Computed values

At the PBE level, neutral antisite bromine on the chlorine sublattice in a sheet of ordered TiNCl0.5Br0.5 (periodic cell with 24 atoms) (remark: doubtful) shows an electron affinity of 5.61 eV. According to HSE06, the (11-20) surface of rhombohedral strontium nitride iodide (Sr2NI) (space group R-3m, rhombohedral) (t_film = 7.9 Å) has an electron affinity of 1.63 eV. At the PBEsol level, the (0 0 1) surface of cubic sodium thioantimonate (Na3SbS4) (space group I-43m, cubic) (t_film = 17.8 Å) shows an electron affinity of 4.20 eV. According to LDA, a rhombohedral ordered Ga0.8Al0.2P(11-20) slab (space group R3m, rhombohedral) (t_film = 5.7 Å) has an electron affinity of 5.34 eV. According to HSE06@PBE, a phenacite-type germanium(IV) nitride(0001) slab (t_film = 4.6 Å) has an electron affinity of 5.46 eV. According to HSE06, a thin film exposing the (110) face of zinc(II) selenide (ZnSe) (approximately 12 Å thick, with S on the outermost Se sites) has an electron affinity of 3.71 eV. According to PBEsol, a beta-mercuric sulfide(1 1 0) slab (space group F-43m, cubic) (t_film = 18.7 Å) has an electron affinity of 5.33 eV. According to PBE, the (100) surface of ZrTiO4 (space group C2/m) (5.1 Å film) has an electron affinity of 3.64 eV. At the PBEsol level, a trigonal SnSi5(11-20) slab (space group P3m1, trigonal) (6.0 Å film with H-terminated surfaces) shows an electron affinity of 3.42 eV. At the LDA level, a trigonal CSi3(11-20) slab (space group P3m1, trigonal) (t_film = 8.4 Å) shows an electron affinity of 4.73 eV. According to r²SCAN+D3(BJ)-ATM, a nanosheet of monoclinic In3TeSeS (space group Cm, monoclinic) (2-layer-thick film) (remark: doubtful) has an electron affinity of 4.30 eV. According to PBEsol, an orthorhombic ordered Si1.5Ge0.5C(1 0 0) slab (space group Imm2, orthorhombic) (t_film = 9.4 Å) has an electron affinity of 4.80 eV.